Calculated properties

HgCs3Br5 in Pnma, No. 62 by r2SCAN+rVV10 -> mean atoms-in-molecules (AIM) charge on Cs 0.85 e, mean atoms-in-molecules (AIM) charge on Hg 0.66 e, mean atoms-in-molecules (AIM) charge on Br -0.64 e
PbMg5Li3Sb3 in R3m, No. 160 by r2SCAN+rVV10 -> mean atoms-in-molecules (AIM) charge on Li 0.87 e, mean atoms-in-molecules (AIM) charge on Mg 1.54 e, mean atoms-in-molecules (AIM) charge on Pb -2.98 e, mean atoms-in-molecules (AIM) charge on Sb -2.44 e
Zn4Pd4Sr3 in Immm, No. 71 by r²SCAN -> mean atoms-in-molecules (AIM) charge on Sr 1.39 e, mean atoms-in-molecules (AIM) charge on Pd -1.04 e, mean atoms-in-molecules (AIM) charge on Zn -0.01 e
MgMn3Ru3As4 in P-6m2 by r²SCAN -> mean atoms-in-molecules (AIM) charge on Mg 1.66 e, mean atoms-in-molecules (AIM) charge on Mn 0.78 e, mean atoms-in-molecules (AIM) charge on Ru -0.37 e, mean atoms-in-molecules (AIM) charge on As -0.73 e
Au7Mn in I4/mmm, No. 139 by r²SCAN -> mean atoms-in-molecules (AIM) charge on Mn 1.11 e, mean atoms-in-molecules (AIM) charge on Au -0.16 e
MnFeRu2 in P4/mmm by r²SCAN -> mean atoms-in-molecules (AIM) charge on Mn 0.71 e, mean atoms-in-molecules (AIM) charge on Fe 0.53 e, mean atoms-in-molecules (AIM) charge on Ru -0.62 e
NiCaIO6 in P312, No. 149 by r²SCAN -> mean atoms-in-molecules (AIM) charge on Ca 1.69 e, mean atoms-in-molecules (AIM) charge on Ni 1.48 e, mean atoms-in-molecules (AIM) charge on I 3.62 e, mean atoms-in-molecules (AIM) charge on O -1.13 e
Sr12Pd6Bi in Im-3 by r²SCAN -> mean atoms-in-molecules (AIM) charge on Sr 1.15 e, mean atoms-in-molecules (AIM) charge on Pd -1.77 e, mean atoms-in-molecules (AIM) charge on Bi -2.26 e
Rh5Ga6 in Immm by r²SCAN -> mean atoms-in-molecules (AIM) charge on Rh -0.73 e, mean atoms-in-molecules (AIM) charge on Ga 0.61 e
AmNaFr2Br6 in Fm-3m, No. 225 by r2SCAN+rVV10 -> mean atoms-in-molecules (AIM) charge on Fr 0.88 e, mean atoms-in-molecules (AIM) charge on Na 0.87 e, mean atoms-in-molecules (AIM) charge on Am 1.87 e, mean atoms-in-molecules (AIM) charge on Br -0.75 e
Ir5Sc4Ca in P4/mmm, No. 123 by r²SCAN -> mean atoms-in-molecules (AIM) charge on Ca 1.29 e, mean atoms-in-molecules (AIM) charge on Sc 1.63 e, mean atoms-in-molecules (AIM) charge on Ir -1.56 e
Zn4Ba3Si4 in Immm, No. 71 by r²SCAN -> mean atoms-in-molecules (AIM) charge on Ba 1.22 e, mean atoms-in-molecules (AIM) charge on Zn -0.05 e, mean atoms-in-molecules (AIM) charge on Si -0.87 e
PtRu2Nb in P4/mmm, No. 123 by r²SCAN -> mean atoms-in-molecules (AIM) charge on Nb 1.48 e, mean atoms-in-molecules (AIM) charge on Ru -0.25 e, mean atoms-in-molecules (AIM) charge on Pt -0.98 e
PuInSrCl6 in P-31c, No. 163 by r2SCAN+U -> mean atoms-in-molecules (AIM) charge on Sr 1.64 e, mean atoms-in-molecules (AIM) charge on In 0.85 e, mean atoms-in-molecules (AIM) charge on Pu 2.07 e, mean atoms-in-molecules (AIM) charge on Cl -0.76 e
PdSeO3 in P21/m, No. 11 by r2SCAN+rVV10 -> mean atoms-in-molecules (AIM) charge on Pd 0.96 e, mean atoms-in-molecules (AIM) charge on Se 2.07 e, mean atoms-in-molecules (AIM) charge on O -1.01 e
LiHoP4O12 in C2/c by r²SCAN -> mean atoms-in-molecules (AIM) charge on Li 0.91 e, mean atoms-in-molecules (AIM) charge on Ho 2.38 e, mean atoms-in-molecules (AIM) charge on P 3.89 e, mean atoms-in-molecules (AIM) charge on O -1.57 e
YLu7O12 in I212121, No. 24 by r²SCAN -> mean atoms-in-molecules (AIM) charge on Lu 2.18 e, mean atoms-in-molecules (AIM) charge on Y 2.21 e, mean atoms-in-molecules (AIM) charge on O -1.46 e
C7H12Li2O11S in P-1, No. 2 by r2SCAN+rVV10 -> mean atoms-in-molecules (AIM) charge on Li 0.91 e, mean atoms-in-molecules (AIM) charge on H 0.54 e, mean atoms-in-molecules (AIM) charge on C 0.39 e, mean atoms-in-molecules (AIM) charge on O -1.32 e, mean atoms-in-molecules (AIM) charge on S 3.38 e
ScNiP in Pnma by r²SCAN -> mean atoms-in-molecules (AIM) charge on Sc 1.57 e, mean atoms-in-molecules (AIM) charge on Ni -0.21 e, mean atoms-in-molecules (AIM) charge on P -1.36 e
BiGa4In2 in P2/m, No. 10 by r²SCAN -> mean atoms-in-molecules (AIM) charge on In 0.09 e, mean atoms-in-molecules (AIM) charge on Ga -0.04 e, mean atoms-in-molecules (AIM) charge on Bi -0.04 e
W2Ba2N5 in C2/m, No. 12 by r²SCAN -> mean atoms-in-molecules (AIM) charge on Ba 1.47 e, mean atoms-in-molecules (AIM) charge on W 2.33 e, mean atoms-in-molecules (AIM) charge on N -1.52 e
K2NaCrF6 in Fm-3m by r2SCAN+U -> mean atoms-in-molecules (AIM) charge on K 0.90 e, mean atoms-in-molecules (AIM) charge on Na 0.90 e, mean atoms-in-molecules (AIM) charge on Cr 2.04 e, mean atoms-in-molecules (AIM) charge on F -0.79 e
AuAg2La6C in P21/c, No. 14 by r²SCAN -> mean atoms-in-molecules (AIM) charge on La 1.15 e, mean atoms-in-molecules (AIM) charge on Ag -1.61 e, mean atoms-in-molecules (AIM) charge on Au -1.62 e, mean atoms-in-molecules (AIM) charge on C -2.08 e
Ag10LaSr in Pmmm, No. 47 by r²SCAN -> mean atoms-in-molecules (AIM) charge on Sr 1.43 e, mean atoms-in-molecules (AIM) charge on La 1.59 e, mean atoms-in-molecules (AIM) charge on Ag -0.30 e
Rh6NiFe in P4/mmm, No. 123 by r²SCAN -> mean atoms-in-molecules (AIM) charge on Fe 0.78 e, mean atoms-in-molecules (AIM) charge on Ni 0.29 e, mean atoms-in-molecules (AIM) charge on Rh -0.18 e
AlFeMg14O16 in Pmmm, No. 47 by r2SCAN+U -> mean atoms-in-molecules (AIM) charge on Mg 1.74 e, mean atoms-in-molecules (AIM) charge on Fe 0.74 e, mean atoms-in-molecules (AIM) charge on Al 2.57 e, mean atoms-in-molecules (AIM) charge on O -1.73 e
BiSbS3 in Pnma, No. 62 by r2SCAN+rVV10 -> mean atoms-in-molecules (AIM) charge on Bi 1.36 e, mean atoms-in-molecules (AIM) charge on Sb 1.28 e, mean atoms-in-molecules (AIM) charge on S -0.88 e
AlAg2Sr in Pnma, No. 62 by r²SCAN -> mean atoms-in-molecules (AIM) charge on Sr 1.36 e, mean atoms-in-molecules (AIM) charge on Ag -1.04 e, mean atoms-in-molecules (AIM) charge on Al 0.71 e
Zr2LiNa3S6 in C2/m, No. 12 by r²SCAN -> mean atoms-in-molecules (AIM) charge on Na 0.86 e, mean atoms-in-molecules (AIM) charge on Li 0.91 e, mean atoms-in-molecules (AIM) charge on Zr 2.24 e, mean atoms-in-molecules (AIM) charge on S -1.33 e
ZrHfAs2Se2 in Imm2, No. 44 by r²SCAN -> mean atoms-in-molecules (AIM) charge on Hf 1.89 e, mean atoms-in-molecules (AIM) charge on Zr 1.83 e, mean atoms-in-molecules (AIM) charge on As -0.84 e, mean atoms-in-molecules (AIM) charge on Se -1.02 e
Ga5Rh2Y in Immm, No. 71 by r²SCAN -> mean atoms-in-molecules (AIM) charge on Y 1.75 e, mean atoms-in-molecules (AIM) charge on Rh -1.19 e, mean atoms-in-molecules (AIM) charge on Ga 0.13 e
Mg2Pd5Bi in Pbam by r²SCAN -> mean atoms-in-molecules (AIM) charge on Mg 1.61 e, mean atoms-in-molecules (AIM) charge on Pd -0.69 e, mean atoms-in-molecules (AIM) charge on Bi 0.22 e